DFT results

At the r2SCAN+rVV10 level, PdBa6P [C2/m, #12] shows a stiffness matrix element C11 of 27.4 GPa, a stiffness matrix element C12 of 5.3 GPa, a stiffness matrix element C13 of 10.3 GPa, a stiffness matrix element C22 of 16.8 GPa, a stiffness matrix element C23 of 5.1 GPa and a stiffness matrix element C33 of 26.2 GPa.

According to r²SCAN, Pt6NiGe [Fmmm, #69] has a Ni 3d PDOS per atom integrated over occupied states of 8.7, an occupied Ni 3d band centre relative to EF of -1.92 eV, a Pt 5d PDOS per atom integrated over occupied states of 9.0, an occupied Pt 5d band centre relative to EF of -3.33 eV, a Ge 4s PDOS per atom integrated over occupied states of 1.4 and an occupied Ge 4s band centre relative to EF of -9.98 eV.